First-principles data

single titanium adatom at the B-type step edge, with its triangular microfacet, on osmium (0001) by r²SCAN+rVV10 (remark: this method missed its lab check on metal adatoms) => adsorption energy at the step's foot, from the free atom (negative if bound) -6.415 eV
single zirconium adatom at the B-type step edge, with its triangular microfacet, on copper (111) by DFT-PBEsol (remark: the same calculation in r2SCAN+rVV10 missed its lab check on metal adatoms; the adatom is metastable, as it's lower once it enters or rearranges the surface) => adsorption energy at the step's foot, from the free atom (negative if bound) -6.122 eV
single iron adatom at the B-type step edge, with its triangular microfacet, on hafnium (0001) by DFT-PBEsol (remark: the same calculation in r2SCAN+rVV10 missed its lab check on metal adatoms; the adatom is metastable, as it's lower once it enters or rearranges the surface; functionals disagree on its spin) => adsorption energy at the step's foot, from the free atom (negative if bound) -5.614 eV
single Au adatom at an A step (with a square microfacet) of Zr(0001) by r²SCAN+rVV10 (remark: this method missed its lab check on metal adatoms; the slab's magnetism may be an artefact) => adsorption energy at the step's foot, from the free atom (negative if bound) -5.256 eV